Crystal & Symmetry & measured & Functional & Lowest direct exciton binding energy [eV] & Excitation energy of the lowest-lying bright excitonic state [eV] & Refractive index at λ = 589 nm from the Bethe–Salpeter equation \\
\hline
Kr & P6_3/mmc & Kr (solid, Fm-3m): exciton binding energy = 1.5 eV (Frenkel exciton ground state), refractive index = 1.346 (at 546.1 nm, solid at the triple point) & HSE06+BSE & 2.056 & 6.591 & 1.472 \\